Calculated properties

We ran rev-vdW-DF2 on VZrPtS6 (space group P3m1) and found that its formation energy is -1.0 eV/atom.
When monoclinic Te5Tl2 (space group #12) is calculated with DFT-PBEsol, the formation energy is -0.1 eV/atom.